Computed values

compound  space group  system  theory  remark  substitution energy E$_{sub}$ [eV]
RbTlBr$_{3}$  R$\bar{3}$, no. 148  Zn at the Tl position (site 1 of 2), on 1 of 6 sublattice sites  HSE  doubtful: it includes the strain energy of another functional's geometry  0.17
ordered Mg$_{0.2}$Cd$_{0.8}$S$_{0.4}$Se$_{0.6}$  Cm, no. 8  In at the Cd position (site 2 of 4), on 1 of 12 sublattice sites  optB88-vdW  doubtful: it includes the strain energy of another functional's geometry  0.69
Co$_{2}$AlSi$_{2}$  P$\bar{3}$m1, no. 164  Mo at the Co position, on 1 of 12 sublattice sites  HSE  -  2.46
La$_{3}$CuSiS$_{7}$  P6$_{3}$, no. 173  Te at the S position (site 2 of 3), on 1 of 14 sublattice sites  r²SCAN  -  1.69
GeBi$_{4}$Te$_{7}$  P$\bar{3}$m1, no. 164  Sb at the Bi position (site 2 of 2), on 1 of 12 sublattice sites  rVV10  -  0.26
Y3AlC  Pm-3m  Ga substituting for Al, 1 in 8  GGA-PBEsol  -  -0.32
ordered Hf$_{0.75}$Ti$_{0.25}$S$_{2}$  P2, no. 3  Bi at the Hf position (site 2 of 3), on 1 of 6 sublattice sites  GGA-PBEsol  -  4.48
ordered Zr$_{0.5}$Ti$_{0.5}$Se$_{2}$  P2/m, no. 10  Sn at the Se position (next to 1 Ti and 2 Zr), on 1 of 16 sublattice sites  r²SCAN  doubtful: it includes the strain energy of another functional's geometry  2.82
Ni5Cu3In4  P3m1  Pd substituting for Cu (next to 5 In and 9 Ni), 1 in 9  r2SCAN+rVV10  -  -0.62
Cu$_{2}$Al$_{3}$  P$\bar{3}$m1, no. 164  Sc at the Cu position, on 1 of 18 sublattice sites  r2SCAN+rVV10  -  2.20
Ta5NbN3  R3  Sb substituting for Ta (site 3 of 3), 1 in 20  GGA-PBEsol  -  3.31
Mg$_{2}$WRh$_{3}$  P4/mmm, no. 123  Sn at the Mg position, on 1 of 8 sublattice sites  HSE  -  -0.90
RbBr$_{2}$Cl  P$\bar{1}$, no. 2  I at the Br position (4-fold site), on 1 of 12 sublattice sites  r²SCAN  doubtful: it includes the strain energy of another functional's geometry  -0.15
LiBaAs  P$\bar{6}$m2, no. 187  Rb at the Ba position, on 1 of 8 sublattice sites  GGA-PBEsol  -  2.10
TeSe$_{2}$  C2, no. 5  Ga at the Te position, on 1 of 8 sublattice sites  rVV10  -  -0.45
Zr$_{2}$VAl$_{3}$  R$\bar{3}$m, no. 166  Zn at the Al position, on 1 of 12 sublattice sites  r²SCAN  -  0.44
MoSi2-type Ti$_{2}$Pd  -  Pt at the Pd position, on 1 of 9 sublattice sites  HSE  -  -0.91
NbRhNi4  F-43m  Cr substituting for Nb, 1 in 4  r²SCAN  -  1.90
AgAuGa$_{2}$Se$_{4}$  I$\bar{4}$, no. 82  Cd at the Ga position (site 1 of 2), on 1 of 10 sublattice sites  SG4  -  0.70
α-As$_{2}$Se$_{3}$  -  Sb at the Se position (site 2 of 3), on 1 of 24 sublattice sites  r2SCAN+D3(BJ)  -  1.20
Hg$_{2}$As$_{3}$Br  C2/c, no. 15  Ga at the Hg position, on 1 of 12 sublattice sites  GGA-PBEsol  -  0.06
NbRu$_{2}$Pt  P4/mmm, no. 123  Ta at the Nb position, on 1 of 8 sublattice sites  r²SCAN  -  -0.21
Co$_{2}$AsO$_{4}$Cl  P2$_{1}$/m, no. 11  Si at the As position, on 1 of 4 sublattice sites  vdW-DF-cx  doubtful: it includes the strain energy of another functional's geometry  -4.84
BaCa2Au2  I4/mmm  Cu substituting for Au, 1 in 10  HSE  -  1.47
T′-La$_{2}$CuO$_{4}$  -  C at the O position (6-fold site), on 1 of 20 sublattice sites  HSE  doubtful: this method may have relaxed the cell to another structure than the given one  6.65
LiTiP$_{2}$O$_{7}$  P2$_{1}$, no. 4  Ge at the P position (site 2 of 2), on 1 of 8 sublattice sites  PET-OMat-S (machine-learned potential)  -  1.07
La2Au3ZnGa4  P-4m2  In substituting for Ga (site 1 of 3), 1 in 16  SOGGA  doubtful: it includes the strain energy of another functional's geometry  0.40
RbKAuP  Ama2, no. 40  Si at the P position, on 1 of 8 sublattice sites  r²SCAN  -  1.69
Pd$_{7}$In  Fm$\bar{3}$m, no. 225  Ag at the In position, on 1 of 4 sublattice sites  r2SCAN+SOC  -  1.84
RhIn$_{2}$  P4/mmm, no. 123  Co at the Rh position, on 1 of 8 sublattice sites  MACE-MPA-0 (machine-learned potential)  -  1.14
ordered In$_{0.625}$Al$_{0.375}$P$_{0.875}$Sb$_{0.125}$  Pm, no. 6  N at the P position (site 7 of 7), on 1 of 14 sublattice sites  GGA-PBEsol  -  0.98
Ga$_{7}$P$_{4}$As$_{3}$  Imm2, no. 44  Pb at the Ga position (next to 3 As and 1 P), on 1 of 14 sublattice sites  r2SCAN+rVV10+SOC  -  2.32